Simulation summary

LuYZrTa (Pmm2, orthorhombic) (ε_biax = -2.25% in the (001) plane, all other strains zero) was studied in DFT-r2SCAN, where its theoretical band gap equals 0.00 eV.

Within GW (G0W0@PBE), w-BN (-2.4% [112̄0] uniaxial strain) is found to have a theoretical band gap of 6.54 eV. Experiment gives unstrained BN (phase not stated) a band gap of 6.0 eV (indirect).

TaTi3Si2Ge2 (Pmmm) (-4.5% biaxial strain in the (100) plane) was studied in DFT-PBEsol, where its theoretical band gap equals 0.00 eV.

Within HSE06@PBE, InGaAl₂O₆ (R3, rhombohedral) is found to have a theoretical band gap of 4.76 eV.

InGa3Se3S (P3m1) (+1.5% uniaxial strain along [0001], other dimensions held) was studied in PBE0, where its theoretical band gap equals 2.44 eV.

Within DFT-PBE, a freestanding sheet of ordered MoS₀.₅Se₁.₅ (+3% uniaxial strain along the shortest lattice vector) is found to have a theoretical band gap of 1.49 eV.

Ta₂O₅ (C2/m, monoclinic) (ε_biax = -1.5% in the (001) plane, all other strains zero) was studied in optB88-vdW, where its theoretical band gap equals 2.16 eV. In experiments on unstrained Ta2O5 (phase not stated), the band gap is 3.9 eV.

Within PW91, HfZrO4 (P-4m2) is found to have a theoretical band gap of 4.28 eV.

Within DFT-PBE, a freestanding sheet of GeBiSbTe₄ (+2% in-plane uniaxial strain perpendicular to the shortest lattice vector) is found to have a theoretical band gap of 0.23 eV.

Within WC, ordered Hf₀.₅Zr₀.₅N (P6̄m2, hexagonal) (+0.5% [11̄00] uniaxial strain) is found to have a theoretical band gap of 0.00 eV.

ordered AlP₀.₅As₀.₅ (R3m, rhombohedral) was studied in DFT-HSE06, where its theoretical band gap equals 2.07 eV.

AgLiTa2S6 (Cmmm) was studied in revTPSS, where its theoretical band gap equals 0.00 eV.